Computed values

DFT (r2SCAN) predicts that monoclinic GeSnO4 [P2_1/c, #14] has a volume of 10.6 Å³/atom.

DFT-PBEsol predicts that a (11-20)-oriented trigonal In3GaN3As surface [P3m1, #156] (d_slab = 3.6 Å) has a surface energy of 0.51 J/m2.

DFT-PBEsol gives a (11-20)-oriented rhombohedral AuInTe2 surface [R3m, #160] (d_slab = 6.8 Å) a mean distance to the nearest neighbour of 2.711 Å, a distance between the film's outermost nuclei of 5.299 Å and a shortest distance between two atoms of 2.659 Å.

DFT (r2SCAN) gives the (11-20) surface of NbMoN2 [P-6m2] (4.3 Å film) a density of states within about 0.2 eV of the Fermi level of 0.569 states/eV per atom.

DFT (LDA) gives a two-dimensional (2D) nanosheet of monoclinic HfZrSe2Te2 [Pm, #6] (number of layers: 2) a theoretical band gap of 0.00 eV.

Experimentally, Ag (Fm-3m) has a mean surface energy of 1.13 J/m² (solid-vapor). DFT (r2SCAN) predicts that a (111)-oriented fcc Ag surface (d_slab = 18.7 Å) (remark: doubtful: it includes the strain energy of another functional's geometry) has a surface energy of 0.89 J/m2.

DFT-PBE predicts that a neutral H interstitial in O3-NaRhO2 [R-3m] (28-atom cell, from the pure elements) (remark: doubtful: it includes the strain energy of another functional's geometry) has a defect formation energy of 1.60 eV.

PBE+D3(BJ) gives the neutral V_Mo defect in trigonal MoTaS2Se2 [P3m1, #156] (pure-element reservoirs, 24-atom supercell) a defect formation energy of 5.50 eV.

DFT-PBE gives a (001)-oriented tetragonal NaYBi surface [I4/mmm, #139] (d_slab = 8.3 Å) a theoretical band gap of 0.00 eV.

r2SCAN0 gives the neutral V_Hf defect (site 2 of 2) in orthorhombic SnGeHf2O8 [Cmm2, #35] (periodic cell with 24 atoms) a theoretical gap between filled and empty levels of 0.000 eV, a net spin moment of the cell of 2 μB and a largest spin moment on one atom of 0.747 μB.

BLYP predicts that a (110)-oriented orthorhombic CoCu3 surface [Pmmm, #47] (d_slab = 8.1 Å) has a density of states within about 0.2 eV of the Fermi level of 0.947 states/eV per atom, a spin polarisation near the Fermi level of -61.00 % and a largest spin moment on one atom of 1.617 μB.

DFT (r2SCAN) predicts that rhombohedral Na2TaNbO6 [R3, #146] has a density of 5.813 g/cm³, a mean distance to the nearest neighbour of 2.006 Å, a lattice constant a of 5.481 Å, a lattice constant c of 13.70 Å and a mean distance from Na to its 6 nearest neighbours of 2.465 Å.

DFT-PBEsol gives orthorhombic In2Ga2PSb3 [Amm2, #38] a volume of 29.2 Å³/atom.

PET-OMat-S (machine-learned potential) gives Li2CuMo2O8 [P-1] a bulk modulus of 69 GPa.

MACE-MPA-0 (machine-learned potential) gives tetragonal WMoSi4 [I4_1/amd, #141] an elastic constant C44 of 169.4 GPa, a Poisson's ratio (Hill average) of 0.223, a longitudinal speed of sound in a polycrystal of 8.119 km/s, a transverse speed of sound in a polycrystal of 4.846 km/s and an elastic Debye temperature of 670.1 K.

DFT (r2SCAN) gives the Hf_Ta defect in tetragonal TaNbRu2 [P4/mmm, #123] (on 1 of 8 sublattice sites) (remark: doubtful: it includes the strain energy of another functional's geometry) a substitution energy of -0.69 eV.

PET-OMat-S (machine-learned potential) gives orthorhombic Na4Au2SbAs [Amm2, #38] a bulk modulus of 26 GPa.

WC predicts that the Ag_Ni defect in cubic NiMg [Pm-3m, #221] (on 1 of 16 sublattice sites) has a density of states within about 0.4 eV of the Fermi level of 0.493 states/eV per atom.

DFT (LDA) predicts that Sc3GaN4 [Cmmm] has a volume of 10.5 Å³/atom.

DFT (r2SCAN) predicts that a (11-20)-oriented trigonal CoPtCu surface [P3m1, #156] (d_slab = 5.3 Å) has a net moment of 0.75 μB/atom.

PBE+D3(BJ) predicts that the Bi_V defect in hexagonal WVS4 [P-6m2, #187] (on 1 of 4 sublattice sites) has a density of states within about 0.4 eV of the Fermi level of 0.354 states/eV per atom, a net spin moment of the cell of 0.001 μB and a largest spin moment on one atom of 0.000 μB.

DFT (LDA) gives high-pressure rhombohedral KO3Cl a mean electron mass of 0.95 m_e.

DFT (LDA) gives a neutral Se vacancy (site 1 of 3) in Hf2ZrSe6 [P-3m1] (36-atom cell) (remark: doubtful: the moment doesn't fit the electron count, so bands are partly filled on this k-mesh) a net spin moment of the cell of 1.192 μB and a largest spin moment on one atom of 0.264 μB.

LAK predicts that a neutral Ti vacancy (site 3 of 3) in HfTi5N6 [P2/m] (24-atom cell) has a density of states within about 0.4 eV of the Fermi level of 0.349 states/eV per atom.

DFT (r2SCAN) gives the Te_Sb defect (next to 4 Ga) in monoclinic Ga2AlAsSb2 [C2, #5] (on 1 of 10 sublattice sites) a theoretical widest gap near the Fermi level of 0.492 eV and a theoretical gap between filled and empty levels of 0.000 eV.

DFT-PBEsol gives a thin film exposing the (110) face of LiIrGa2 (thickness of about 8 Å, with substitution of the outermost Li by Mg) a mean distance to the nearest neighbour of 2.583 Å, a height between the outermost atoms of 7.928 Å and a distance from a replaced site to the nearest atom of the rest of the film of 2.756 Å.

r2SCAN+SOC predicts that a (100)-oriented surface of lautite (CuAsS) [Pnma, #62] (d_slab = 16.9 Å) (remark: doubtful: it includes the strain energy of another functional's geometry) has a surface energy of 0.46 J/m2.

hybrid DFT (HSE06) predicts that a (110)-oriented zinc-blende BP surface [F-43m, #216] (d_slab = 19.2 Å) has an ionization energy of 5.93 eV.

HSE06@PBE predicts that a (110)-oriented orthorhombic SnSiO4 surface [C222_1, #20] (d_slab = 5.1 Å) has an electron affinity of 5.04 eV.

LAK gives monoclinic V2MoO8 [P2, #3] a mean electron mass of 1.10 m_e.

PBE+D3(BJ) predicts that the Sn_In defect (site 1 of 3) in monoclinic In3GaSe4 [Pm, #6] (dopant: Sn, 8.33%) has a lattice constant a of 6.882 Å, a lattice constant b of 3.973 Å, a lattice constant c of 8.539 Å, a mean distance from the doped site to its 4 nearest neighbours of 2.710 Å and a change in volume per atom of 0.626 %.

DFT-PBEsol predicts that trigonal GeBi2Sb2Te7 [P3m1, #156] (remark: doubtful: it includes the strain energy of another functional's geometry) has an energy of formation of -0.17 eV/atom.